Computed values

- LiN3Zr2 in C2/c, No. 15, (10-1) surface plane: DFT-r2SCAN ionization potential 4.53 eV
- H2Pt2Sn in I4/mmm, No. 139: r²SCAN+rVV10 crystal density 14.19 g/cm³, decomposition energy (negative if stable) 377 meV per atom, E_coh 3.99 eV per atom, D(EF) 0.29 per eV per atom
- BaO2Zn in P3_121, No. 152: DFT-PBEsol average surface energy of the equilibrium crystal shape 0.84 J/m^2, fraction of the Wulff shape covered by the predominant {hkl} family 33 %, flatness of the Wulff polyhedron 1.14, Wulff shape elongation 1, Wulff crystal sphericity 0.96, formation energy E_f of 5 nm NPs -1.995 eV per atom
- FNTi in P4/mmm, No. 123, face: (0 0 1): r²SCAN+rVV10 average surface energy of the equilibrium crystal shape 1.05 J/m^2, fraction of the Wulff shape covered by the predominant {hkl} family 40 %, flatness of the Wulff polyhedron 1.44, Wulff shape elongation 1, Wulff crystal sphericity 0.86, formation energy E_f of 5 nm NPs -2.415 eV per atom
- Pd27Te5 in F-43m, No. 216, (110) surface plane: DFT-r2SCAN (remark: on the Pd13Te3 side of (110), next to Pd) r2SCAN activation energy for CH4 dissociation from the gas phase 0.52 eV, dissociation barrier of adsorbed CH4 (r2SCAN) 0.68 eV, r²SCAN transition state energy for dissociative chemisorption of CH4 0.52 eV, r2SCAN energy of CH4 fragments coadsorbed on neighboring sites 0.05 eV
- ZnTa2O6 in P42/mnm: r²SCANh calculated VBM–CBM gap 4.31 eV; vs experimental value: ZnTa2O6 (Pbcn): band gap 4.36 eV
- Cu15Nb4S20Ta in P-4, No. 81: DFT-HSE06 calculated VBM–CBM gap 2.67 eV
- GdO12Sc3Y2 in Cm, No. 8: harmonic phonons (r²SCAN, with PBEsol's Born charges) minimum optical phonon frequency at q = 0 (r2SCAN, imaginary given as negative) 139 cm^-1, highest zone-centre mode frequency from r²SCAN, neglecting LO–TO splitting 917 cm^-1, lowest phonon frequency at cell-doubling wave vectors from r2SCAN (negative values denote imaginary modes) 87 cm^-1, wavenumber of the largest imaginary mode at the r²SCAN level (written as negative, 0 if absent) 0 cm^-1, maximum phonon wavenumber at the r2SCAN level 919 cm^-1, ⟨ωph⟩ (r2SCAN) 362 cm^-1
- IrMo2NOs in Pmma, No. 51: DFT-r2SCAN cell volume per atom 12.8 Å³/atom
- Al2O9Sc4 in P-3c1, No. 165: DFT-r2SCAN magnetic moment 0.00 Bohr magnetons per atom
- HMg8N6Na2P8RbTh6 in I4/mmm, No. 139: r²SCAN+rVV10 magnetic moment 0.00 Bohr magnetons per atom
- B24CeCo35GaY11 in Cm, No. 8: DFT-r2SCAN cell volume per atom 10.8 Å³/atom
- Hf3Al3C5 in P63/mmc: DFT-r2SCAN bulk modulus K 213 GPa
- La16MnIr15O48 in P-1: DFT-r2SCAN G 49 GPa, Young's modulus E 136 GPa
- NaPb8Sn18Te27 in Fm-3m: DFT-r2SCAN G 25 GPa, Young's modulus E 63 GPa
- LaNiSi2 in Cmcm, (111) surface, no spin: DFT (LDA) surface energy per unit area 1.58 J/m^2
- Al13O20 in C2/m, No. 12: DFT-r2SCAN bulk modulus K 194 GPa
- Li2GaRhTi2O8 in P212121, (010) surface: DFT-r2SCAN CO adsorption energy with the functional used in this calculation -1.94 eV
- HfN2 in I4/mcm, No. 140: DFT-r2SCAN crystal density 11.74 g/cm³, decomposition energy (negative if stable) 495 meV per atom, E_coh 6.28 eV per atom, D(EF) 0.11 per eV per atom
- Li2O4Po in P4_122, No. 91, (100) surface plane: DFT-r2SCAN (remark: may be polar) surface energy per unit area 0.80 J/m^2
- As22La27Te7 in C2/m, No. 12, (100) surface plane: r²SCAN+rVV10 surface energy per unit area 0.33 J/m^2
- NiO8Rh3 in Pmmm, No. 47: DFT-r2SCAN cell volume per atom 10.0 Å³/atom
- Ga2Ge3MgNi8Zn10 in Cm, No. 8: r²SCAN+rVV10 magnetic moment 0.00 Bohr magnetons per atom
- Rb2Cu3O4 in C2/m: r²SCAN+U magnetic moment 0.00 Bohr magnetons per atom